1. Si2CGe (P3m1): rev-vdW-DF2 near-Fermi-level density of states (DOS, window half-width ≈ 0.2 eV) 0.151 states/eV per atom, average band velocity magnitude at E$_F$ 4.545 10⁵ m/s
2. (10$\bar{1}$0)-oriented FeNi surface (R$\bar{3}$m, no. 166), 5.1 Å thick film: PBE near-Fermi-level density of states (DOS, window half-width ≈ 0.2 eV) 1.115 states/eV per atom, spin polarization ratio near the Fermi energy -68.79 %, maximum atom-resolved spin moment 2.933 μ_B
3. (010)-oriented Al$_3$Ga$_2$ surface (Immm, no. 71), 10.3 Å thick film: LDA near-Fermi-level density of states (DOS, window half-width ≈ 0.2 eV) 0.452 states/eV per atom
4. W (Im-3m): PBEsol near-Fermi-level density of states (DOS, window half-width ≈ 0.2 eV) 0.449 states/eV per atom, average band velocity magnitude at E$_F$ 8.232 10⁵ m/s
5. gallium bismuthide (P4/nmm, no. 129): LDA (remark: doubtful) near-Fermi-level density of states (DOS, window half-width ≈ 0.2 eV) 0.240 states/eV per atom
6. SnCdSb$_2$ (P3m1, no. 156): optB88-vdW near-Fermi-level density of states (DOS, window half-width ≈ 0.2 eV) 0.279 states/eV per atom, average band velocity magnitude at E$_F$ 3.200 10⁵ m/s, arithmetic mean of the Voigt and Reuss shear moduli 10.71 GPa, isotropic Young's modulus in the Voigt–Reuss–Hill (VRH) scheme 29.06 GPa, C11 51.66 GPa, C12 34.10 GPa
7. W2B (I4/mcm), (101) surface, 7.2 Å film: r2SCAN near-Fermi-level density of states (DOS, window half-width ≈ 0.2 eV) 0.498 states/eV per atom
8. (110)-oriented Ti$_2$ZrN$_2$O surface (I4mm, no. 107), 6.6 Å thick film: PBE near-Fermi-level density of states (DOS, window half-width ≈ 0.2 eV) 0.429 states/eV per atom
9. PtNiGeSi (Pmn2$_1$, no. 31): r2SCAN near-Fermi-level density of states (DOS, window half-width ≈ 0.2 eV) 0.283 states/eV per atom
10. ReMoS$_3$Se (Pm, no. 6), nanosheet, 2-layer stack: revPBE near-Fermi-level density of states (DOS, window half-width ≈ 0.2 eV) 0.477 states/eV per atom
11. (111)-oriented L12 MnNi$_3$ surface, 6.1 Å thick film: PBEsol near-Fermi-level density of states (DOS, window half-width ≈ 0.2 eV) 1.331 states/eV per atom, spin polarization ratio near the Fermi energy -30.45 %, maximum atom-resolved spin moment 3.510 μ_B
12. CuAl$_2$, thin (100)-oriented layer, ~9 Å thick, outermost Al replaced by In: PBE near-Fermi-level density of states (DOS, window half-width ≈ 0.2 eV) 0.536 states/eV per atom
13. (100)-oriented Ni$_4$Pd$_2$Fe surface (C2/m, no. 12), 12.7 Å thick film: r2SCAN near-Fermi-level density of states (DOS, window half-width ≈ 0.2 eV) 0.963 states/eV per atom, spin polarization ratio near the Fermi energy -69.78 %, maximum atom-resolved spin moment 3.216 μ_B
14. (11$\bar{2}$0)-oriented PdRuSi$_4$ surface (R$\bar{3}$m, no. 166), 4.0 Å thick film: PBE near-Fermi-level density of states (DOS, window half-width ≈ 0.2 eV) 0.291 states/eV per atom
15. (010)-oriented NbTa$_2$CN$_2$ surface (Amm2, no. 38), 18.2 Å thick film: LDA near-Fermi-level density of states (DOS, window half-width ≈ 0.2 eV) 0.395 states/eV per atom
16. (010)-oriented W$_3$Ge$_2$Si$_4$ surface (C2/m, no. 12), 6.9 Å thick film: r2SCAN near-Fermi-level density of states (DOS, window half-width ≈ 0.2 eV) 0.615 states/eV per atom
17. Ir$_3$Hf, thin (111)-oriented layer, approximately 9 Å thick: PBE near-Fermi-level density of states (DOS, window half-width ≈ 0.2 eV) 1.062 states/eV per atom
18. (010)-oriented Nb$_6$AsP$_5$ surface (Imm2, no. 44), 5.0 Å thick film: PBE near-Fermi-level density of states (DOS, window half-width ≈ 0.2 eV) 0.813 states/eV per atom
19. TiHf$_2$C$_3$ (P$\bar{3}$m1, no. 164): PBE near-Fermi-level density of states (DOS, window half-width ≈ 0.2 eV) 0.146 states/eV per atom, arithmetic mean of the Voigt and Reuss shear moduli 177.0 GPa, isotropic Young's modulus in the Voigt–Reuss–Hill (VRH) scheme 426.1 GPa, C11 472.3 GPa, C12 120.0 GPa, C13 128.1 GPa
20. (100)-oriented Ca$_5$Ba$_2$ surface (C2/m, no. 12), 6.6 Å thick film: PBEsol near-Fermi-level density of states (DOS, window half-width ≈ 0.2 eV) 1.712 states/eV per atom
21. InBiSb$_2$Te$_6$ (Cm, no. 8): PBE+D3(BJ) (remark: doubtful) near-Fermi-level density of states (DOS, window half-width ≈ 0.2 eV) 0.070 states/eV per atom
22. TiSSe (P3m1), sheet, 1 layer: PBE+D3(BJ) near-Fermi-level density of states (DOS, window half-width ≈ 0.2 eV) 0.260 states/eV per atom
23. (001)-oriented tetragonal tungsten disilicide surface (I4/mmm, no. 139), 15.7 Å thick film: PBE near-Fermi-level density of states (DOS, window half-width ≈ 0.2 eV) 0.392 states/eV per atom
24. (001)-oriented VHfSe$_4$ surface (P2$_1$/c, no. 14), 8.9 Å thick film: r2SCAN near-Fermi-level density of states (DOS, window half-width ≈ 0.2 eV) 0.378 states/eV per atom, spin polarization ratio near the Fermi energy 83.18 %, maximum atom-resolved spin moment 1.662 μ_B
25. 3R-niobium disulphide: rev-vdW-DF2 near-Fermi-level density of states (DOS, window half-width ≈ 0.2 eV) 0.941 states/eV per atom, average band velocity magnitude at E$_F$ 2.241 10⁵ m/s
26. BiTaS2Se2 (Cm): LDA near-Fermi-level density of states (DOS, window half-width ≈ 0.2 eV) 0.274 states/eV per atom
27. WTa, thin (010)-oriented layer, roughly 9 Å in thickness, a {110} face of the cubic parent, outermost tantalum substituted with niobium: PBE near-Fermi-level density of states (DOS, window half-width ≈ 0.2 eV) 0.768 states/eV per atom
28. (100)-oriented Al$_2$NiNb surface (I$\bar{4}$m2, no. 119), 3.8 Å thick film: PBE (remark: doubtful) near-Fermi-level density of states (DOS, window half-width ≈ 0.2 eV) 0.625 states/eV per atom
29. (110)-oriented Ru$_2$TiTa surface (P4/mmm, no. 123), 8.7 Å thick film: PBEsol (remark: doubtful) near-Fermi-level density of states (DOS, window half-width ≈ 0.2 eV) 0.718 states/eV per atom
30. SnNiLaH$_2$ (P6$_3$/mmc, no. 194): PBE near-Fermi-level density of states (DOS, window half-width ≈ 0.2 eV) 0.380 states/eV per atom
31. Pt$_2$GeSi, thin (100)-oriented layer, t$_{film}$ ≈ 8 Å, surface ∥ parent {110}_tet, Ta replacing the outermost Ge: PBE near-Fermi-level density of states (DOS, window half-width ≈ 0.2 eV) 0.441 states/eV per atom
32. Ge2SiC (Pmn21), (100) surface, 7.7 Å film: PBEsol near-Fermi-level density of states (DOS, window half-width ≈ 0.2 eV) 0.284 states/eV per atom